orthorhombic perovskite KCaF3: calculated and measured properties

### Band gap
| source | value | notes |
|---|---|---|
| r²SCAN | 7.66 eV | calculated |
| HSE | 8.97 eV | calculated |
| r2SCAN+rVV10 | 7.65 eV | calculated |
| vdW-DF3-opt2 | 6.77 eV | calculated |
| GGA-PBE | 6.66 eV | calculated |
| DD-r2SCANH | 12.79 eV | calculated |
| lab | 10.86 eV | - |